Calculated properties

r2SCAN+rVV10 predicts that MeSH adsorbed on Ru(0001), with a full layer of H in fcc hollows (associative (non-dissociative) adsorption at 0.99 nm⁻²) has a shortest bond from adsorbate S to surface Ru of 2.71 Å, a largest Δd(S-C) on adsorption of -0.005 Å, a largest Δd(S-H) on adsorption of 0.005 Å and a largest Δd(C-H) on adsorption of 0.002 Å.
rev-vdW-DF2 gives thiophene adsorbed on bare RuAl(110) (associative (non-dissociative) adsorption at 1.00 nm⁻²) (remark: at best metastable, as a reacted form is lower in r2SCAN+rVV10) a shortest bond from adsorbate S to surface Ru of 2.36 Å.